DFT results

Within PBEsol on HSE06 geometries, a pair made of a silicon dopant on an indium site and a zinc dopant on an indium site in cubic In<sub>2</sub>O<sub>3</sub> (charge +1, spin 1/2, on the In site with 6 O at a mean 2.19 Å and the In site with 6 O at a mean 2.19 Å, about C1 symmetry, nucleus: In with 5 O at 2.09 to 2.19 Å, 4.31 Å from the atom with the most spin) (remark: a lower, rearranged state exists; the isotropic part lacks core polarization) is found to have an isotropic ¹¹⁵In hyperfine coupling a of -17.1 MHz and an axial ¹¹⁵In hyperfine coupling b (A∥ = a + 2b) of 0.31 MHz.